Computed values

Formula	Symmetry	System	Theory	Result	experiment
cubic SrF₂	-	-	LDA	theoretical bandgap 6.64 eV	-
MgGeNAs	P3m1	-	PBE	orientationally averaged effective hole mass (harmonic average) 0.176 m_0	-
tantalum tungsten molybdenum sulfide (Ta₂W₂MoS₁₀)	-	ultrathin sheet	PBEsol	E_vac − EF 5.80 eV	-
hafnium telluride (HfTe₂)	P3̄m1	-	PBE+D3(BJ)	mass density 8.404 g cm⁻³; mean nearest-neighbor separation 2.870 angstrom; unit-cell edge length a 3.884 angstrom; unit-cell parameter c 6.560 angstrom; ⟨d⟩ from the Te site to its 3 NNs 2.870 angstrom	a = 3.949, c = 6.651 Å (octahedral coordination)